{"compound": "SnGe7", "space_group": "Pmm2", "system": "neutral Ge-on-Sn antisite, 32-atom cell", "method": "DFT-PBE", "mean outward shift of the defect site's first shell of neighbours [Å]": -0.126, "largest shift of a host atom [Å]": 0.127}
{"compound": "HfTiSi4", "space_group": "Amm2", "system": "neutral Ti-on-Si antisite (site 1 of 4), 30-atom cell", "method": "DFT-PBEsol", "mean outward shift of the defect site's first shell of neighbours [Å]": 0.034, "largest shift of a host atom [Å]": 0.184}
{"compound": "titanium tantalum silicide TiTaSi4", "space_group": "Amm2", "system": "neutral Ti antisite on the Ta site, 30-atom supercell", "method": "DFT-PBEsol", "mean outward shift of the defect site's first shell of neighbours [Å]": -0.029, "largest shift of a host atom [Å]": 0.038}
{"compound": "kyanite (Al2SiO5)", "space_group": "P-1", "system": "neutral vacant Si site (site 1 of 2), 32-atom supercell", "method": "DFT-r2SCAN", "mean outward shift of the defect site's first shell of neighbours [Å]": 0.146, "largest shift of a host atom [Å]": 0.238}
{"compound": "Nb4BCP2", "space_group": "P-3m1", "system": "neutral vacant C site, 32-atom supercell", "method": "DFT-PBEsol", "mean outward shift of the defect site's first shell of neighbours [Å]": 0.044, "largest shift of a host atom [Å]": 0.049}
{"compound": "tungsten molybdenum carbide WMoC", "space_group": "P3m1", "system": "neutral vacant W site, 27-atom supercell", "method": "DFT-PBEsol", "mean outward shift of the defect site's first shell of neighbours [Å]": -0.058, "largest shift of a host atom [Å]": 0.059}
{"compound": "CuPt-ordered InP0.5As0.5", "system": "neutral vacant P site, 28-atom supercell", "method": "DFT-PBEsol", "mean outward shift of the defect site's first shell of neighbours [Å]": -0.244, "largest shift of a host atom [Å]": 0.780}
{"compound": "Fe-Sn compound Fe3Sn", "space_group": "Fm-3m", "system": "neutral vacant Sn site, 32-atom supercell", "method": "DFT-PBEsol", "mean outward shift of the defect site's first shell of neighbours [Å]": -0.494, "largest shift of a host atom [Å]": 0.880}
{"compound": "ordered WGe0.25Si1.75", "space_group": "Amm2", "system": "neutral Ge antisite on the W site (next to 10 Si), 24-atom supercell", "method": "DFT-PBE", "mean outward shift of the defect site's first shell of neighbours [Å]": 0.052, "largest shift of a host atom [Å]": 0.073}
{"compound": "ordered CdS0.25Se0.5Te0.25", "space_group": "P3m1", "system": "neutral vacant Se site (site 2 of 2), 32-atom supercell", "method": "DFT-PBE", "mean outward shift of the defect site's first shell of neighbours [Å]": -0.208, "largest shift of a host atom [Å]": 0.905}
{"compound": "ScInN2", "space_group": "Pmm2", "system": "neutral Sc vacancy (site 1 of 3), 24-atom cell", "method": "DFT-PBEsol", "mean outward shift of the defect site's first shell of neighbours [Å]": 0.162, "largest shift of a host atom [Å]": 0.173}
{"compound": "Hg4SnGeSe8", "space_group": "C2", "system": "neutral Hg vacancy (site 3 of 3), 28-atom cell", "method": "DFT-PBE", "mean outward shift of the defect site's first shell of neighbours [Å]": -0.309, "largest shift of a host atom [Å]": 1.220}